Simulation summary

When Mo4Te3S5 [Cm] (-1% biaxial strain in the (100) plane) is calculated with PET-OMat-S+D3(BJ) (machine-learned potential), the elastic strain energy is 2.709 meV atom⁻¹ and the mean in-plane normal stress in the tension-positive convention is -2.183 GPa.

When Co2FePt [Cm, no. 8] is calculated with DFT (PBE), the minimum first-shell distance around Co is 2.498 Å and the distance from Co to its farthest first-shell neighbor is 2.749 Å.